{"formula": "HgBeSe2", "sg": "I-42d", "xc": "r²SCAN", "density ρ [g/cm^3]": 6.82, "energy above the convex hull of competing phases [meV atom⁻¹]": 30, "crystal binding energy relative to isolated atoms [eV/atom]": 2.90}
{"formula": "RhZr2Ge2", "sg": "C2/m, #12", "xc": "r²SCAN", "density ρ [g/cm^3]": 8.07, "energy above the convex hull of competing phases [meV atom⁻¹]": 33, "crystal binding energy relative to isolated atoms [eV/atom]": 5.84, "DOS at EF [per eV per atom]": 0.42}